Calculated properties

When gaseous BCl3(py)⁺ (doublet, cation of: trichloro(pyridine)boron) is calculated with ωB97X-D3(BJ), the ZPVE is 2.750 eV.
We ran ωB97X-D3(BJ) on gaseous Nb(vinyl)Cl4⁻ (doublet, anion of: tetrachloro(vinyl)niobium) and found that its ZPVE is 1.261 eV.
We ran ωB97X-D3(BJ) on gaseous AsH(NMe2) (name: (dimethylamido)hydridoarsenic) and found that its ZPVE is 2.447 eV.
When gaseous IrMeCl3⁻ (singlet, anion of: trichloro(methyl)iridium) is calculated with ωB97X-D3(BJ) (remark: a ground state's spin is unsure), the ZPVE is 1.088 eV, the smallest harmonic wavenumber is 76 cm-1 and the highest harmonic frequency is 3154 cm-1.
We ran ωB97X-D3(BJ) on gaseous BaCl⁺ (singlet, cation of: barium monochloride) and found that its ZPVE is 0.022 eV and its ωe is 361 cm-1.
When gaseous PtMe3(OH)⁻ (doublet, in loosely held pieces, anion of: hydroxotrimethylplatinum) is calculated with ωB97X-D3(BJ), the ZPVE is 3.336 eV.
We ran ωB97X-D3(BJ) on gaseous Al(MeCp)⁺ (doublet, cation of: (methylcyclopentadienyl)aluminium) and found that its ZPVE is 3.087 eV.
When gaseous Hf(SH) (name: (sulfanyl)hafnium) is calculated with ωB97X-D3(BJ) (remark: the neutral has a lower form), the ZPVE is 0.212 eV.
When gaseous AlO2⁻ (singlet, anion of: aluminium dioxide) is calculated with ωB97X-D3(BJ), the ZPVE is 0.158 eV.
We ran ωB97X-D3(BJ) on gaseous ZnEt(iBu)⁺ (doublet, cation of: ethyl(isobutyl)zinc) and found that its ZPVE is 4.999 eV.
We ran ωB97X-D3(BJ) on gaseous ZrClBr3⁺ (doublet, cation of: tribromochlorozirconium) and found that its ZPVE is 0.106 eV, its smallest harmonic wavenumber is 44 cm-1 and its highest harmonic frequency is 477 cm-1.
We ran ωB97X-D3(BJ) on gaseous HfH (name: hafnium monohydride) and found that its ZPVE is 0.104 eV and its ωe is 1672 cm-1.
When gaseous TeO2F2 (name: difluorodioxotellurium) is calculated with ωB97X-D3(BJ), the ZPVE is 0.277 eV, the smallest harmonic wavenumber is 209 cm-1 and the highest harmonic frequency is 960 cm-1.
When gaseous PO(OH)2⁺ (singlet, cation of: dihydroxooxophosphorus) is calculated with ωB97X-D3(BJ), the ZPVE is 0.939 eV, the smallest harmonic wavenumber is 387 cm-1 and the highest harmonic frequency is 3717 cm-1.
We ran ωB97X-D3(BJ) on gaseous PbBr2⁻ (doublet, anion of: lead dibromide) and found that its ZPVE is 0.025 eV.
When gaseous WF4Cl2⁻ (doublet, anion of: dichlorotetrafluorotungsten) is calculated with ωB97X-D3(BJ), the ZPVE is 0.305 eV, the smallest harmonic wavenumber is 103 cm-1 and the highest harmonic frequency is 687 cm-1.
When gaseous Zr(MeCp)2Me(OMe)⁺ (doublet, cation of: methoxo(methyl)bis(methylcyclopentadienyl)zirconium) is calculated with ωB97X-D3(BJ), the ZPVE is 8.209 eV.
We ran ωB97X-D3(BJ) on gaseous ZnMe(NHtBu) (name: (tert-butylamido)(methyl)zinc) and found that its ZPVE is 4.725 eV.
We ran ωB97X-D3(BJ) on gaseous ZnCl(NMe2) (name: chloro(dimethylamido)zinc) and found that its ZPVE is 2.261 eV.
We ran ωB97X-D3(BJ) on gaseous RuI2(CO)2⁻ (doublet, anion of: dicarbonyldiiodoruthenium) and found that its ZPVE is 0.495 eV, its smallest harmonic wavenumber is 25 cm-1 and its highest harmonic frequency is 2111 cm-1.
When gaseous TaF4(OtBu)⁺ (doublet, rearranged, cation of: (tert-butoxo)tetrafluorotantalum) is calculated with ωB97X-D3(BJ), the ZPVE is 3.496 eV.
When gaseous GeBr2I (name: dibromoiodogermyl radical) is calculated with ωB97X-D3(BJ), the ZPVE is 0.071 eV.
When gaseous [(LiH)2]⁺ (doublet, cation of: lithium hydride dimer) is calculated with ωB97X-D3(BJ), the ZPVE is 0.277 eV.
We ran ωB97X-D3(BJ) on gaseous GeHMeCl (name: chlorohydrido(methyl)germanium) and found that its ZPVE is 1.231 eV, its smallest harmonic wavenumber is 122 cm-1 and its highest harmonic frequency is 3181 cm-1.